Computed values

Compound & Symmetry & Functional & Remark & Net magnetic moment [μB/atom] \\
\hline
monoclinic AgInZrF$_{8}$ & Cc, monoclinic & r2SCAN & - & 0.00 \\
tetragonal CdIn$_{2}$SiP$_{4}$ & I$\bar{4}$2m, tetragonal & HSE06 & - & 0.00 \\
monoclinic LaTaO$_{4}$ & - & r2SCANh & - & 0.00 \\
orthorhombic Zr$_{3}$Re$_{2}$OsSi$_{2}$B & Amm2, orthorhombic & r2SCAN & - & 0.00 \\
Li7BiTe2 & I4/mmm & r2SCANh & - & 0.00 \\
triclinic Rb$_{4}$La$_{4}$Ta$_{6}$ReSbO$_{28}$ & P1, triclinic & r2SCANh & - & 0.00 \\
Be4SeS3 & P63mc & HSE06 & - & 0.00 \\
Mn3Al4Si3 & P4/nmm & r2SCAN & - & 0.00 \\
NaLiMgSiTe4 & P21/m & HSE06 & - & 0.00 \\
trigonal ZnMnTeO$_{6}$ & P312, trigonal & r2SCAN & - & 0.00 \\
hexagonal CeNiGa & P$\bar{6}$2m, hexagonal & r2SCAN & - & 0.00 \\
orthorhombic LiTb$_{4}$Ni & Cmc2$_{1}$, orthorhombic & r2SCAN & 4f moments left out & 0.05 \\
monoclinic BiSb$_{7}$Te$_{12}$ & C2/m, monoclinic & r2SCAN+rVV10 & - & 0.00 \\
cubic MgRuAl$_{2}$ & Fm$\bar{3}$m, cubic & r2SCAN & - & 0.00 \\
Ru4TeSe7 & Pm & r2SCAN+rVV10 & - & 0.00 \\
trigonal Sc$_{8}$Zr$_{16}$AuC$_{20}$SCl$_{6}$ & P3m1, trigonal & r2SCAN & - & 0.00 \\
ZrAuGa & P63mc & r2SCAN & - & 0.00 \\
triclinic CuCo$_{7}$(TeO$_{4}$)(SO$_{4}$)$_{7}$ & P1, triclinic & r2SCAN+U & - & 0.00 \\
Mg3W2O10 & Pbcn & r2SCAN+U & the magnetic order is undecided & 0.13 \\
trigonal Hg$_{6}$SnAs$_{2}$S$_{2}$F$_{6}$ & P3m1, trigonal & r2SCAN & - & 0.00 \\
hexagonal NaB$_{6}$ & P6/mmm, hexagonal & r2SCAN & - & 0.00 \\
orthorhombic ScCu$_{14}$Al & Amm2, orthorhombic & r2SCAN & - & 0.00 \\
Ca9Y2O12 & C2/m & HSE06 & - & 0.00 \\
tetragonal RaNiC$_{2}$ & P4/nmm, tetragonal & r2SCAN & - & 0.00 \\